DFT results

HSE06@PBE gives orthorhombic Ta₂O₅ (tantalum(V) oxide) (space group Cmmm, No. 65) a calculated electronic band gap of 3.9 eV. Measurements on Ta2O5 (phase not stated) find a band gap of 4.2 eV (300 K). LDA predicts that hexagonal ordered Ge₀.₇₅Si₀.₂₅ (space group P6₃mc, No. 186) has a heat of formation of 0.0 eV/atom.